First-principles data

A surface In atom (bonded to 4 O, and to 2 F of the adsorbate; 1.7 Å below the adsorbate-free surface's top heavy atom) beside reacted MoF6 (split into F5MoO (with O from the slab, on In) and F (on In)) on surface-hydroxylated bixbyite-structured In2O3(111) bearing 3.4 bridge-bonded OH per nm² (surface coverage 0.56 nm⁻²) was studied in r2SCAN ΔSCF on r2SCAN+rVV10 geometries (remark: its lab check passed, but had no case like this; other products may be lower), where its In 3d5/2 core-level shift with respect to the substrate line equals 0.69 eV, its In 3d5/2 CLS in the initial-state approximation, relative to the substrate peak equals 0.50 eV and its final-state contribution to the In 3d5/2 core-level shift relative to the substrate peak equals 0.19 eV.
A surface In atom (bonded to 3 P, and to N of the adsorbate; 0.5 Å below the adsorbate-free surface's top heavy atom) beside intact adsorbed NH3 on clean (110)-oriented InP surface (surface coverage 0.68 nm⁻²) was studied in r2SCAN ΔSCF on r2SCAN+rVV10 geometries (remark: its lab check passed, but had no case like this), where its In 3d5/2 core-level shift with respect to the substrate line equals 0.03 eV, its In 3d5/2 CLS in the initial-state approximation, relative to the substrate peak equals -0.23 eV and its final-state contribution to the In 3d5/2 core-level shift relative to the substrate peak equals 0.26 eV.
Within PBEsol ΔSCF on r2SCAN+rVV10 geometries, an In atom (in C2H6In; bonded to 2 C, and to 2 O of the surface) of the adsorbed product of the step O-H* + InMe3 → O-InMe2* + CH4 on α-quartz SiO2(10-10) with 7.6 vicinal silanols per nm² (coverage 0.76 per nm²) (remark: not checked against measurements; the product may have lower forms) is found to have a XPS chemical shift of In 3d5/2 referenced to In bound to 3 C in gaseous In(CH3)3 of 0.03 eV.
An In atom (in ClHInO; bonded to O and Cl, and to 3 O of the surface) of the adsorbed product of the step O-InCl2* + H2O → O-InCl(OH)* + HCl (earlier: InCl3 monomer binds at O-H and loses Cl as HCl) on amorphous InGaZnO4 surface at a coverage of 6.9 OH per nm² (surface coverage 0.86 nm⁻²) was studied in HSE06 ΔSCF on r2SCAN+rVV10 geometries (remark: not checked against measurements; one small patch, and a learned potential made the glass; the surface is metastable, as it has a lower form; the product may have lower forms), where its XPS chemical shift of In 3d5/2 vs. In bonded to 3 Cl in InCl3(g) equals -3.34 eV.